DFT results

| crystal | symmetry | functional | remark | result |
|---|---|---|---|---|
| Bi1 Nd1 O6 Ra2 | C2/m | DFT (r2SCAN) | - | O2 release energy 4.23 eV per molecule; mass of O2 liberated in step 1 per unit mass of starting material 1.8 % |
| O5 Os1 Sr2 | C2/m | DFT (r2SCAN) | - | O2 release energy 3.84 eV per molecule; mass of O2 liberated in step 1 per unit mass of starting material 3.6 % |
| TlRa2TaO6 | Fm-3m | DFT (r2SCAN) | - | O2 release energy 3.21 eV per molecule; mass of O2 liberated in step 1 per unit mass of starting material 1.7 % |
| Na3 O4 Rb2 Tl1 | Ibam | DFT (r2SCAN) | the crystal is unstable | O2 release energy 1.80 eV per molecule |